DFT results

NaBiTe2 (space group R-3m) by HSE06 => computed least direct gap 1.87 eV
BiCs₃F₆ (space group Fm3̄m) by r2SCAN => density 4.66 g/cm³, energy above competing phases 50 meV/atom, cohesive energy 3.75 eV/atom
CoCuF₆ (space group C2/m) by r2SCAN+U => density 4.05 g/cm³, energy above competing phases 13 meV/atom
normal spinel lithium zinc chloride by PBE => density 2.59 g/cm³, energy above competing phases 21 meV/atom, cohesive energy 3.00 eV/atom
NiCs₂F₄ (space group P4/mmm) by r2SCAN+U => formation energy -2.68 eV per atom
RbAgCl3 (space group I4/mmm) by r2SCAN+rVV10 => magnetic moment 0.00 μB per atom
tetralithium silicate (space group I4̄2m) by r2SCAN => magnetic moment 0.00 μB per atom
PrLiO₂ (space group I4/mcm) by r2SCAN => formation energy -2.58 eV per atom
TlH₂SI (space group Pmma) by r2SCAN+rVV10 => volume 28.6 Å³ per atom
Al₃Rh₂Sc (space group P4/mmm) by r2SCAN => computed band gap 0.00 eV
CuTlRb₂F₆ (space group Fm3̄m) by r2SCAN => computed least direct gap 0.25 eV
MnCoO₄ (space group I4₁md) by r2SCAN => spin polarisation of a current along its best direction 0.0 %, largest altermagnetic splitting 0.00 eV, mean altermagnetic splitting 0.000 eV, lead of the best altermagnetic order over the best other -6.6 meV per magnetic atom
Cu₃Li₅S₄ (space group P4̄2m) by r2SCANh => computed band gap 2.86 eV
Rb₂GeBr₆ (space group Fm3̄m) by PBE => density 3.81 g/cm³, cohesive energy 2.60 eV/atom
Na₃V₃O₁₂B₂ (space group Cc) by r2SCAN => density 3.28 g/cm³, energy above competing phases 69 meV/atom, cohesive energy 5.64 eV/atom
Al₂Be₉Cu₆Y₂ (space group R3̄m) by PBE => shear modulus 78 GPa, Young's modulus 189 GPa